First-principles data

DFT (PBEsol) run on α-GeTe (R3m), neutral Te-on-Ge antisite, 32-atom cell, Te-rich finished: formation energy = 0.5 eV
PET-OMat-S (machine-learned potential) run on HgTi2C2 (No. 99), point defect C_Hg[0], 40-atom cell, from the pure elements finished: formation energy = 2.5 eV
DFT (PBE) run on η2-CuAl (No. 12), point defect Cu_Al[0] (next to 5 Al and 6 Cu), 30-atom cell, Al-rich finished: formation energy = 0.8 eV
MACE-MPA-0 (machine-learned potential) run on ordered Mg0.5Zn0.5Se (No. 156), point defect V_Mg[0], 36-atom cell, from the pure elements finished: formation energy = 3.9 eV
TPSS run on VNb2TaO10 (No. 81), neutral vanadium-on-niobium antisite defect, 28-atom cell, from the pure elements (remark: doubtful: it includes the strain energy of another functional's geometry) finished: formation energy = 1.9 eV
DFT (PBEsol) run on Li4SrSe2I2 (P4/mmm), neutral Li vacancy, 36-atom cell, from the pure elements finished: formation energy = 2.8 eV
rSCAN run on WTaCN (No. 25), point defect V_W[0], 32-atom cell, from the pure elements (remark: doubtful: it includes the strain energy of another functional's geometry) finished: formation energy = 4.1 eV
DFT (r2SCAN) run on MoNbN2 (No. 156), point defect V_Mo[0] (site 1 of 2), 32-atom cell, from the pure elements (remark: doubtful: it includes the strain energy of another functional's geometry) finished: formation energy = 2.5 eV
MACE-MPA-0 (machine-learned potential) run on ZrN (P63/mmc), neutral N vacancy, 36-atom cell, N-rich finished: formation energy = 3.0 eV
DFT (PBEsol) run on GaInPAs (No. 1), point defect V_As[0] (site 3 of 3), 24-atom cell, from the pure elements (remark: doubtful) finished: formation energy = 2.2 eV
SevenNet-l3i5 (machine-learned potential) run on Pt3SnS4Se4 (No. 10), point defect S_Pt[0] (site 3 of 3), 24-atom cell, from the pure elements (remark: doubtful: it includes the strain energy of another functional's geometry) finished: formation energy = 2.8 eV
PBE+D3(BJ) run on WSSe (P-6m2), neutral W vacancy (next to 6 Se), 24-atom cell, from the pure elements finished: formation energy = 4.8 eV
PBE+D3(BJ) run on WMo3S5Se3 (Cm), neutral Se-on-S antisite (site 4 of 5), 24-atom cell, from the pure elements finished: formation energy = 0.6 eV
DFT (r2SCAN) run on SnSi2Ge3 (P3m1), neutral Sn-on-Ge antisite (site 2 of 6), 48-atom cell, from the pure elements finished: formation energy = 0.2 eV
PBEsol+D3(BJ) run on ordered Ga0.5Al0.5P (No. 115), point defect V_P[0], 32-atom cell, from the pure elements (remark: doubtful: it includes the strain energy of another functional's geometry) finished: formation energy = 4.1 eV
PET-OMat-S (machine-learned potential) run on Ag3Sb (No. 59), point defect V_Ag[0] (site 1 of 2), 32-atom cell, Ag-rich finished: formation energy = 0.1 eV
r²SCAN+rVV10 run on ScGe2SbTe5 (No. 156), point defect Sb_Sc[0], 36-atom cell, from the pure elements finished: formation energy = 3.1 eV
DFT (r2SCAN) run on SnGe9 (R3m), neutral Sn-on-Ge antisite (site 3 of 9), 30-atom cell, Sn-rich (remark: doubtful: it includes the strain energy of another functional's geometry) finished: formation energy = 0.2 eV
PET-OMat-S (machine-learned potential) run on B3 beryllium selenide, point defect Se_i[0], 54-atom cell, Se-rich finished: formation energy = 4.4 eV
DFT (PBEsol) run on GeSi3 (C2), neutral Si-on-Ge antisite, 24-atom cell, Si-rich finished: formation energy = 0.5 eV
MACE-MPA-0+D3(BJ) (machine-learned potential) run on Al2In2As3Sb (No. 160), point defect Al_Sb[0], 32-atom cell, from the pure elements finished: formation energy = 1.1 eV
DFT (PBEsol) run on Ga4Mn (No. 229), point defect V_Mn[0], 30-atom cell, Mn-rich finished: formation energy = 2.3 eV
DFT (PBEsol) run on Ga2AsP (P3m1), neutral P-on-As antisite (site 1 of 3), 36-atom cell, from the pure elements finished: formation energy = -0.2 eV
MACE-MPA-0 (machine-learned potential) run on Zn2MgO3 (No. 157), point defect V_Zn[0] (site 2 of 2), 36-atom cell, from the pure elements finished: formation energy = 4.2 eV